At the SevenNet-0+D3(BJ) (machine-learned potential) level, Cd at the Zn position (site 1 of 2) in ZnAs2 (zinc diarsenide) (P21/c, No. 14) (1 out of 16) (remark: doubtful: it relaxed to a cell whose proportions differ from the given one's by over 8%) shows a substitutional energy of 0.29 eV.
According to SevenNet-0 (machine-learned potential), Cl at the F position (site 1 of 3) in a sheet of In3SeF7 (1 out of 21) has a substitutional energy of 1.59 eV.
According to r²SCAN, Zn at the Cu position (4-fold site) in Ca2MgCu3As4 (P-4m2, No. 115) (1 out of 12) (remark: doubtful) has a substitutional energy of 0.11 eV.
According to r2SCAN+D3(BJ)-ATM, Sb substituting for As (site 4 of 4) in GaAl4PAs4 (P1) (1 in 12) has a substitutional energy of 1.02 eV.
According to rev-vdW-DF2, Te at the Se position (next to 3 Cd and 1 Mg) in MgCd6ZnSe8 (P-42m, No. 111) (1 out of 16) (remark: doubtful: it includes the strain energy of another functional's geometry) has a substitutional energy of 0.57 eV.
According to r²SCAN, Pd at the Co position in Mn6IrCo (P-6m2, No. 187) (1 out of 6) has a substitutional energy of -0.15 eV.
At the BEEF-vdW level, Sr at the Ba position in Ba2IrPt3Ge4 (P-4m2, No. 115) (1 out of 8) (remark: doubtful: it includes the strain energy of another functional's geometry) shows a substitutional energy of -0.09 eV.
At the optB88-vdW level, Cu at the Pd position in CaPdAl6 (P4/mmm, No. 123) (1 out of 4) (remark: doubtful: it includes the strain energy of another functional's geometry) shows a substitutional energy of 1.43 eV.
At the r²SCAN level, Pb at the Si position (site 1 of 2) in ordered Sn0.25Si0.25Ge0.5 (P-4m2, No. 115) (1 out of 8) shows a substitutional energy of 0.48 eV.
According to LDA, C at the P position in ZrP2S6 (P42/m, No. 84) (1 out of 8) has a substitutional energy of 2.07 eV.
At the PBEsol level, Cd at the Ca position in BaCaFe2O6 (P4/mmm, No. 123) (1 out of 4) shows a substitutional energy of 5.04 eV.
According to PBEsol, Cl at the Te position (next to 3 Hg and 1 Mg) in MgHg2STe2 (Cm, No. 8) (1 out of 12) has a substitutional energy of -0.54 eV.